Calculated properties

Crystal & Symmetry & System & Functional & Result \\
\hline
Li₄NF & I4₁/a & neutral interstitial F, 24-atom cell & GGA-PBEsol & total spin moment m_s of the cell 1 Bohr magnetons; largest local magnetic moment (spin contribution) 0.237 Bohr magnetons \\
fluorite-type PtAl2 & Fm-3m & (111) surface, 10.2 Å film & revPBE & surface formation energy 1.14 J/m² \\